Task: estimate the r2SCAN result for H on O's site in a stack of amorphous SiO₂ between TiN(001) electrodes with 1.7 more O per nm² (2.0 Å from the electrode's outer plane at interface 1, at a site bonded to 2 Si + 1 Ti, 8.6×10¹³ per cm²) (remark: one site in one model; not checked against measurements).
Answer: formation energy at the electrode's Fermi level (against H2 molecules and O2 molecules) 5.23 eV

Q: What does HSE06 on r2SCAN+rVV10 geometries give for W(Hf) substitutional point defect at the 180° domain wall with (100) wall plane in FE orthorhombic Pca2_1 Hf₀.₅Zr₀.₅O₂ (with the tetragonal pattern reversed and the polar layers in register, cations ordered in planes that alternate along c, charge +2, defect at (0, 0, 0) of the non-polar parent's cell, one defect per 51 Å² of wall, wall moving with oxygen crossing the cation plane) (remark: not checked against measurements; uncorrected for its images' field, which can attract the wall)?
A: The barrier for the wall to step through the defect (easier direction) is 0.222 eV, the barrier for the wall to step through the defect (harder direction) is 0.308 eV, the highest overall climb for the wall to pass the defect (easier direction) is 0.286 eV and the highest overall climb for the wall to pass the defect (harder direction) is 0.308 eV.

Task: estimate the r2SCAN+rVV10//rev-vdW-DF2 result for RuF₃/RuAl(100) (Al-terminated, Al precoverage 9.3 nm⁻²) (1.07 nm² cell) (remark: the same calculation in rev-vdW-DF2 missed its lab check on clean surfaces; a bond is so stretched that an adsorbate may be little more than its pieces; an adsorbed state may be short-lived).
Answer: adsorption energy (negative if bound) -7.70 eV

Q: What does ωB97M-V/SMD//B3LYP-D4 give for Si(NH₂)₃–NHCH₃ + H2O (aqueous Si–N cleavage assisted by H₃PO₄, SiCN cluster model) (3 further explicit waters, etchant at 1 mol/L, associative path) (remark: this method missed its lab check)?
A: The Gibbs energy of the product complex relative to the separated reactants (25 °C) is -138.9 kJ/mol.